First-principles data

crystal & space group & method & birefringence magnitude & refractive index n \\
\hline
N3PrW & Pna2_1 & r2SCANh, of the electrons alone, at long wavelengths & 0.341 & 3.232 \\